* Mg₄S₃Te (Cm): PET-MAD-S 1.6 (machine-learned potential) shear modulus (Hill average) 18.08 GPa, Young's modulus (Hill average) 48.49 GPa, Poisson's ratio (Hill average) 0.341, longitudinal speed of sound in a polycrystal 5.321 km/s, transverse speed of sound in a polycrystal 2.612 km/s, elastic Debye temperature 298.1 K
* Bi₂CuSn (C2/m), at 0.5 GPa: PET-OMat-S (machine-learned potential) (remark: doubtful: it relaxed to a cell whose proportions differ from the given one's by over 8%) volume 26 Å³/atom
* Ca6PBiCl6 (P4/mmm): PET-OMAD-S (machine-learned potential) shear modulus (Hill average) 24.15 GPa, Young's modulus (Hill average) 59.69 GPa, elastic constant C11 89.67 GPa, elastic constant C12 11.55 GPa, elastic constant C13 11.91 GPa, elastic constant C33 89.02 GPa
* RuTiCN (P6₃mc): AM05 density of states within about 0.2 eV of the Fermi level 0.462 states/eV per atom
* NaAg₄Sb₂ (R-3m): r²SCAN energy of formation -0.1 eV/atom
* Zr3SnS8, sheet: r²SCAN calculated band gap 0.4 eV
* AuAlO2 (P4/mmm): r²SCAN (remark: doubtful: it includes the strain energy of another functional's geometry) energy of formation -1.2 eV/atom
* CuAu-ordered InGaSb₂, -2.4% uniaxial strain along [100]: GGA-PBE volume 33 Å³/atom
* W₃MoSe₄Te₄ (Cm), +0.8% biaxial strain in the (100) plane: PBE+D3(BJ) longest distance from Mo to its first shell of neighbours 2.707 Å, strain normal to the (100) plane -0.342 %
* SnMgTe2 (R-3m): GGA-PBEsol (remark: doubtful) density of states within about 0.2 eV of the Fermi level 0.053 states/eV per atom
* SnZnO2 (Pm), at 6 GPa: HSE (remark: doubtful: the gap is so narrow that the bands may be crossed or inverted) calculated smallest direct gap 0.749 eV
* W3MoTe8 (Pmm2): PBE+D3(BJ) volume 24 Å³/atom
* Cd5HgSTe5 (Cm): GLLB-SC hole mass (harmonic mean over directions) 0.199 m_e
* TiSiO₄ (P-42₁m): GGA-PBEsol calculated smallest direct gap 1.514 eV
* GeSi₂O₆ (C2): HSE06@PBE calculated band gap 6.5 eV
* InAg₇O₄ (C2/m): MACE-MPA-0 (machine-learned potential) shear modulus (Hill average) 1.57 GPa, Young's modulus (Hill average) 4.65 GPa, Poisson's ratio (Hill average) 0.481, longitudinal speed of sound in a polycrystal 2.528 km/s, transverse speed of sound in a polycrystal 0.481 km/s, elastic Debye temperature 61.32 K